Calculations on PdSeF6 in R-3, no. 148 with r2SCAN yield an electrons per atom (filled shells, Pd 4d) of 8.2, a band centre from the valence band top (filled shells, Pd 4d) of -1.90 eV, an electrons per atom (filled shells, Se 4p) of 1.6, a band centre from the valence band top (filled shells, Se 4p) of -7.34 eV, an electrons per atom (filled shells, F 2p) of 5.5 and a band centre from the valence band top (filled shells, F 2p) of -4.20 eV.

With r2SCAN, we obtain for Cu5Au in Cmmm, no. 65 an electrons per atom (filled shells, Cu 3d) of 9.8, a band centre from the Fermi level (filled shells, Cu 3d) of -2.87 eV, an electrons per atom (filled shells, Au 5d) of 9.7 and a band centre from the Fermi level (filled shells, Au 5d) of -5.28 eV.

Calculations on Rh2CuIn in Fm-3m with r2SCAN yield an electrons per atom (filled shells, Rh 4d) of 8.5, a band centre from the Fermi level (filled shells, Rh 4d) of -1.94 eV, an electrons per atom (filled shells, Cu 3d) of 9.7, a band centre from the Fermi level (filled shells, Cu 3d) of -2.17 eV, an electrons per atom (filled shells, In 5s) of 1.1 and a band centre from the Fermi level (filled shells, In 5s) of -6.17 eV.

Calculations on Ba2CrTiO6 in I4/mmm, no. 139 with r²SCAN+U yield an electrons per atom (filled shells, Ba 5p) of 5.9, a band centre from the valence band top (filled shells, Ba 5p) of -10.15 eV, an electrons per atom (filled shells, Cr 3d) of 4.0, a band centre from the valence band top (filled shells, Cr 3d) of -3.04 eV, an electrons per atom (filled shells, Ti 3d) of 2.0 and a band centre from the valence band top (filled shells, Ti 3d) of -3.21 eV.

With r2SCAN, we obtain for Y3Co2Ge3 in Cmcm an electrons per atom (filled shells, Ge 4p) of 3.1 and a band centre from the Fermi level (filled shells, Ge 4p) of -2.78 eV.

Calculations on Sc4CoAs in Pnma, no. 62 with r2SCAN yield an electrons per atom (filled shells, Sc 3d) of 1.9, a band centre from the Fermi level (filled shells, Sc 3d) of -1.68 eV, an electrons per atom (filled shells, Co 3d) of 8.0, a band centre from the Fermi level (filled shells, Co 3d) of -1.75 eV, an electrons per atom (filled shells, As 4s) of 1.6 and a band centre from the Fermi level (filled shells, As 4s) of -11.49 eV.

Calculations on Sr3ZnIn in Cmcm, no. 63 with r2SCAN yield an electrons per atom (filled shells, Zn 3d) of 10, a band centre from the Fermi level (filled shells, Zn 3d) of -7.19 eV, an electrons per atom (filled shells, In 5s) of 1.7, a band centre from the Fermi level (filled shells, In 5s) of -5.09 eV, an electrons per atom (filled shells, In 5p) of 3.5 and a band centre from the Fermi level (filled shells, In 5p) of -0.94 eV.

Calculations on Li4FeSi2O7 in Cc, no. 9 with r²SCAN+U yield an electrons per atom (filled shells, Fe 3d) of 6.2, a band centre from the valence band top (filled shells, Fe 3d) of -3.38 eV, an electrons per atom (filled shells, Si 3p) of 0.9, a band centre from the valence band top (filled shells, Si 3p) of -5.74 eV, an electrons per atom (filled shells, O 2p) of 5.2 and a band centre from the valence band top (filled shells, O 2p) of -4.14 eV.

Calculations on C2H10N2O6P2Zn2 in P2_1/c, no. 14 with r²SCAN+rVV10 yield an electrons per atom (filled shells, C 2p) of 2.9, a band centre from the valence band top (filled shells, C 2p) of -4.42 eV, an electrons per atom (filled shells, P 3p) of 1.4, a band centre from the valence band top (filled shells, P 3p) of -5.32 eV, an electrons per atom (filled shells, O 2p) of 5.2 and a band centre from the valence band top (filled shells, O 2p) of -2.75 eV.

Calculations on Rb4ZnSb2 in R-3m with r²SCAN+rVV10 yield an electrons per atom (filled shells, Rb 4p) of 6.0, a band centre from the valence band top (filled shells, Rb 4p) of -11.90 eV, an electrons per atom (filled shells, Zn 3d) of 10, a band centre from the valence band top (filled shells, Zn 3d) of -6.80 eV, an electrons per atom (filled shells, Sb 5s) of 1.8 and a band centre from the valence band top (filled shells, Sb 5s) of -7.91 eV.

With r2SCAN, we obtain for La6Pd2N in P2_1/c, no. 14 an electrons per atom (filled shells, La 5d) of 2.0, a band centre from the Fermi level (filled shells, La 5d) of -1.52 eV, an electrons per atom (filled shells, La 4f) of 0.1, a band centre from the Fermi level (filled shells, La 4f) of -1.83 eV, an electrons per atom (filled shells, Pd 4d) of 9.2 and a band centre from the Fermi level (filled shells, Pd 4d) of -3.48 eV.

With r2SCAN, we obtain for Mg3CuIn in C2/m an electrons per atom (filled shells, Cu 3d) of 9.8, a band centre from the Fermi level (filled shells, Cu 3d) of -3.42 eV, an electrons per atom (filled shells, In 5s) of 1.5, a band centre from the Fermi level (filled shells, In 5s) of -5.88 eV, an electrons per atom (filled shells, In 5p) of 3.4 and a band centre from the Fermi level (filled shells, In 5p) of -2.62 eV.

With r²SCAN+rVV10, we obtain for alpha-Tl2Te2O5 an electrons per atom (filled shells, Te 5p) of 1.9, a band centre from the valence band top (filled shells, Te 5p) of -4.50 eV, an electrons per atom (filled shells, O 2p) of 5.0 and a band centre from the valence band top (filled shells, O 2p) of -2.93 eV.

Calculations on USi3 in Pm-3m with r2SCAN yield an electrons per atom (filled shells, U 6d) of 3.4, a band centre from the Fermi level (filled shells, U 6d) of -4.67 eV, an electrons per atom (filled shells, U 5f) of 3.2, a band centre from the Fermi level (filled shells, U 5f) of -1.08 eV, an electrons per atom (filled shells, Si 3p) of 2.3 and a band centre from the Fermi level (filled shells, Si 3p) of -3.69 eV.

With r2SCAN, we obtain for Ba2Ir3CuSn4 in P-4m2 an electrons per atom (filled shells, Sn 5s) of 1.5, a band centre from the Fermi level (filled shells, Sn 5s) of -7.66 eV, an electrons per atom (filled shells, Sn 5p) of 2.9 and a band centre from the Fermi level (filled shells, Sn 5p) of -3.07 eV.

Calculations on CePt2Ge2 in P4/nmm with r2SCAN yield an electrons per atom (filled shells, Ce 5d) of 2.2, a band centre from the Fermi level (filled shells, Ce 5d) of -2.86 eV, an electrons per atom (filled shells, Ce 4f) of 1.2, a band centre from the Fermi level (filled shells, Ce 4f) of -0.51 eV, an electrons per atom (filled shells, Pt 5d) of 8.9 and a band centre from the Fermi level (filled shells, Pt 5d) of -3.98 eV.